AuNiY (No. 74) was studied in PBEsol, where its density of electronic states g(E) within roughly 0.2 eV on either side of the Fermi level equals 0.606 states/eV per atom, its isotropic shear modulus μ (Hill approximation) equals 50.51 GPa, its Hill-averaged Young's modulus equals 134.2 GPa, its ħω_p (directional average) equals 3.704 eV, its (ρλ)_avg over directions equals 14.44 10⁻¹⁶ Ω m² and its νH equals 0.329.
Within r²SCAN, MoSbSi (No. 107) is found to have a density of electronic states g(E) within roughly 0.2 eV on either side of the Fermi level of 0.464 states/eV per atom, an avg. Fermi velocity vF of 6.594 10⁵ m/s, a ħω_p (directional average) of 6.023 eV, a bare in-plane plasma frequency ωp,ab of 5.621 eV, an unscreened plasma frequency along c of 6.756 eV and a (ρλ)_avg over directions of 10.20 10⁻¹⁶ Ω m².
Within HSE06, V5Mo2 (R-3m) (remark: doubtful) is found to have a density of electronic states g(E) within roughly 0.2 eV on either side of the Fermi level of 0.874 states/eV per atom.
BaLa2Ni (No. 160) was studied in rev-vdW-DF2, where its density of electronic states g(E) within roughly 0.2 eV on either side of the Fermi level equals 1.433 states/eV per atom and its avg. Fermi velocity vF equals 1.681 10⁵ m/s.
Sc2AgGa3 (P3m1) was studied in HISS, where its density of electronic states g(E) within roughly 0.2 eV on either side of the Fermi level equals 0.194 states/eV per atom.
Within rSCAN, MoPtTe4 (P-3m1) is found to have a density of electronic states g(E) within roughly 0.2 eV on either side of the Fermi level of 0.340 states/eV per atom, a spin polarisation in the vicinity of the Fermi level of 65.18 % and a largest single-site spin moment (m_max) of 2.372 Bohr magnetons.
Sc2Zn (I4/mmm) was studied in PBEsol, where its density of electronic states g(E) within roughly 0.2 eV on either side of the Fermi level equals 1.418 states/eV per atom, its avg. Fermi velocity vF equals 1.841 10⁵ m/s, its isotropic shear modulus μ (Hill approximation) equals 41.69 GPa, its Hill-averaged Young's modulus equals 104.3 GPa, its elastic constant C11 equals 108.8 GPa and its elastic constant C12 equals 44.83 GPa.
Al2AsIn2N3 (No. 25) was studied in TM, where its density of electronic states g(E) within roughly 0.2 eV on either side of the Fermi level equals 0.117 states/eV per atom.
Within PBEsol, Hf3ZrPd2 (P4mm) is found to have a density of electronic states g(E) within roughly 0.2 eV on either side of the Fermi level of 0.644 states/eV per atom, an isotropic shear modulus μ (Hill approximation) of 60.45 GPa, a Hill-averaged Young's modulus of 159.2 GPa, an elastic constant C11 of 231.3 GPa, an elastic constant C12 of 99.17 GPa and an elastic constant C13 of 119.7 GPa.
CuPt2Si (No. 123) (constrained to the Rh2CuSi lattice) was studied in HSE06, where its density of electronic states g(E) within roughly 0.2 eV on either side of the Fermi level equals 0.277 states/eV per atom and its avg. Fermi velocity vF equals 7.443 10⁵ m/s.
Within TM, ZrMo3CN3 (Amm2) is found to have a density of electronic states g(E) within roughly 0.2 eV on either side of the Fermi level of 0.505 states/eV per atom.
CaSnZn (No. 186) (external pressure of 1.5 GPa) was studied in MS2, where its density of electronic states g(E) within roughly 0.2 eV on either side of the Fermi level equals 0.121 states/eV per atom.
CNNb2Ta2 (No. 164) (constrained to the Ta2Mo2CN lattice) was studied in r²SCAN+SOC, where its density of electronic states g(E) within roughly 0.2 eV on either side of the Fermi level equals 0.337 states/eV per atom.
Ag7Ni (No. 225) was studied in LDA, where its density of electronic states g(E) within roughly 0.2 eV on either side of the Fermi level equals 0.291 states/eV per atom.
Ta2Al3 (Fdd2) was studied in MS2, where its density of electronic states g(E) within roughly 0.2 eV on either side of the Fermi level equals 0.580 states/eV per atom.
S2Te2WZr (No. 156) was studied in r²SCAN+rVV10, where its density of electronic states g(E) within roughly 0.2 eV on either side of the Fermi level equals 0.301 states/eV per atom.
Within optB88-vdW, BaInPtSn2 (No. 44) is found to have a density of electronic states g(E) within roughly 0.2 eV on either side of the Fermi level of 0.442 states/eV per atom.
Within r²SCAN+D3(BJ)+SOC, S (No. 136) is found to have a density of electronic states g(E) within roughly 0.2 eV on either side of the Fermi level of 0.511 states/eV per atom.
Within r²SCAN, AlAsB3N3 (No. 38) (external pressure of 1.5 GPa) is found to have a density of electronic states g(E) within roughly 0.2 eV on either side of the Fermi level of 0.094 states/eV per atom.
SnSiAs2 (I-42d) was studied in PBEsol, where its density of electronic states g(E) within roughly 0.2 eV on either side of the Fermi level equals 0.128 states/eV per atom.
CuGaO6W2 (No. 146) (+0.8% (0001) biaxial strain) was studied in rev-vdW-DF2, where its density of electronic states g(E) within roughly 0.2 eV on either side of the Fermi level equals 0.538 states/eV per atom.
GeSn (No. 24) was studied in LDA, where its density of electronic states g(E) within roughly 0.2 eV on either side of the Fermi level equals 0.046 states/eV per atom.
Within PBEsol, Al3CuMg3Si2 (No. 189) is found to have a density of electronic states g(E) within roughly 0.2 eV on either side of the Fermi level of 0.303 states/eV per atom, an isotropic shear modulus μ (Hill approximation) of 46.32 GPa, a Hill-averaged Young's modulus of 116.4 GPa, an elastic constant C11 of 148.0 GPa, an elastic constant C12 of 52.29 GPa and an elastic constant C13 of 44.57 GPa.
Cu2GeP4Sn (No. 82) was studied in PBEsol, where its density of electronic states g(E) within roughly 0.2 eV on either side of the Fermi level equals 0.481 states/eV per atom.